Within r2SCAN meta-GGA, Be2ZnSe3 (space group No. 9) (remark: signs depend on the cell's orientation) is found to have a second-harmonic generation coefficient d33 of 9.22 pm/V, a second-harmonic generation coefficient d11 of -6.95 pm/V, a second-harmonic generation coefficient d12 of 6.60 pm/V, a second-harmonic generation coefficient d31 of -4.73 pm/V, a second-harmonic generation coefficient d32 of -4.65 pm/V and a second-harmonic generation coefficient d13 of 0.14 pm/V.
fluorite-type SrF2 was studied in r2SCAN meta-GGA, where its root-mean-square displacement of Sr along one axis at 298 K equals 0.082 Å and its root-mean-square displacement of F along one axis at 298 K equals 0.100 Å.